Computed values

Zn₃SSeTe (space group No. 44), (1 0 0) surface, 8.1 Å thick film by rSCAN → calculated direct gap E_g,dir 1.976 eV
Ru2ZnO6 (space group P42/mnm), (001) surface, 9.1 Å film by HSE12s (remark: doubtful) → calculated VBM–CBM gap 0.33 eV
HgTlCl (space group P4/nmm) by GGA-PBEsol (remark: without LO-TO splitting) → highest Γ-point phonon frequency 111 1/cm
UPdGa (space group No. 189), (101̄0) surface, 5.9 Å thick film by GGA-PBEsol → vacuum work function 3.20 eV
In3PAs2 (space group Cm), neutral In vacancy (site 5 of 6), 36-atom cell by r²SCAN (remark: doubtful: the moment doesn't fit the electron count, so bands are partly filled on this k-mesh) → net magnetic moment of the simulation cell (spin only) 1.498 μ_B, highest spin moment of any atom 0.270 μ_B
Ru₄RhAl₅ (space group No. 83), (1 0 1) surface, 10.8 Å thick film by r2SCAN+SOC → vacuum work function 4.28 eV
Nb₃Au₂ (space group No. 139), niobium-site lanthanum (La_Nb) (next to 5 Au and 9 Nb), 1/15 substitution by r2SCAN+SOC → energy of substitution 1.31 eV
Cd₂SeTe (space group No. 129), (1 0 0) surface, 4.2 Å thick film by PET-OMat-S (machine-learned potential) → surface formation energy 0.18 J/m^2
Y₆Rh₅Cu (space group No. 65), (0 1 0) surface, 14.3 Å thick film by r²SCAN → density of states within about 0.2 eV of the Fermi energy 0.573 states/eV per atom
MgCdZn₄S₆ (space group No. 146), neutral sulfur vacancy defect (Vac_S) (next to 1 Cd, 1 Mg and 2 Zn), 48 atoms per supercell, pure elements as reference by GGA-PBEsol → defect formation enthalpy ΔH_f 2.95 eV
cubic Laves phase PuIr₂, plutonium-site zirconium (Zr_Pu), 1/8 substitution by GGA-PBEsol → density of states within about 0.4 eV of the Fermi energy 1.996 states/eV per atom, near-E_F spin polarization 67.05 %, net magnetic moment of the simulation cell (spin only) 33.77 μ_B, highest spin moment of any atom 4.749 μ_B
Zr₃CAs (space group No. 63), (1 1 0) surface, 6.6 Å thick film by r²SCAN → surface formation energy 2.21 J/m^2